We ran DFT-LDA on Ni3CoFe in I4mm and found that its magnetization M is 1.15 μ_B/atom. When CdHg2Zn2S5 in R3m is calculated with DFT (PBEsol), the E_f is -0.51 eV/atom. When the (010) surface of AuLa4Br5 in C2/m (film thickness 4.1 Å) is calculated with HSEsol, the CBM depth below vacuum is 2.71 eV. We ran PET-OMat-S (machine-learned potential) on neutral N_i in Zr3MgN in Cmcm (supercell size: 30 atoms, reference: pure elements) and found that its formation energy is -2.70 eV. When the (11-20) surface of TaSnSe2 in P63/mmc (8.5 Å film) is calculated with DFT (PBEsol), the surface energy γ is 0.97 J m⁻². When the (110) surface of ordered Hf0.5Ti1.5Ga in Pmc21 (film thickness 9.5 Å) is calculated with r²SCAN+SOC, the electronic density of states near the Fermi level (within about 0.2 eV) is 1.077 states/eV per atom. When K incorporated on the Rb sublattice (site 1 of 2) in RbSe in P31m (substituted fraction x = 1/18) is calculated with DFT (r2SCAN), the substitution energy is -0.01 eV. We ran DFT-LDA on the (11-20) surface of CuLaS2 in P3m1 (film thickness 8.1 Å) (remark: doubtful: it includes the strain energy of another functional's geometry) and found that its surface energy γ is 0.64 J m⁻².